| compound | symmetry | theory | result |
|---|---|---|---|
| SnPt2Ca8 | #12 | r2SCAN | E_f -0.61 eV per atom |
| Al2Ga2Mn3 | #12 | r2SCAN | n(Al 3p) per atom summed over filled states 2.3; DOS-weighted average of E − E_F over occupied Al 3p states -4.06 eV |
| Ir5FeMg2B2 | #127 | r2SCAN | net magnetization 0.00 μ_B/atom |
| TiKCl4 | #15 | r2SCAN+U+rVV10 | m_e* (DOS) 3.5 m_0; N_C (300 K) 1.6e+20 cm⁻³; energy separation to the next conduction band of the same spin 0.01 eV; separation between the spin-up and spin-down conduction band minima 0.65 eV; hole mass 4.7 m_0; valence band DOS mass 2.9 m_0 |